Simulation summary

## V_As+2H defect near the interface of Al2O3 on GaAs(001) with an Ga-terminated surface, 1.7 Å into GaAs from interface 1 (cation-terminated top (001) face of GaAs, in contact with Al2O3)
TASK results
remark: one site in one model; one charge is only metastable; the same calculation in HSE06 missed its lab check
trap energy ET − EV for the -2/-3 transition, with respect to the GaAs valence band: 1.71 eV

## near-interfacial As vacancy in the HfO2/GaAs(001) heterostructure (Ga-terminated substrate), site 7.6 Å inside GaAs from interface 1, where the upper (001) face of GaAs, terminated by cations, meets HfO2, with 4 Ga nearest neighbours
HISS results
remark: one site in one model; a metastable level in HSE06; the same calculation in HSE06 missed its lab check
trap energy ET − EV for the +3/+2 transition, with respect to the GaAs valence band: 0.18 eV
trap energy ET − EV for the +1/0 transition, with respect to the GaAs valence band: 0.93 eV
trap energy ET − EV for the 0/-1 transition, with respect to the GaAs valence band: 0.87 eV

## an As vacancy near the interface of pseudomorphic Al0.25Ga0.75As on GaAs(001), 9.2 Å into the GaAs from interface 1, at a site bonded to 4 Ga
TASK results
remark: one site in one model; the defect moves or rebonds away from this site; not converged with the cell's size; the same calculation in HSE06 missed its lab check
trap energy ET − EV for the -1/-3 transition, with respect to the GaAs valence band: 0.78 eV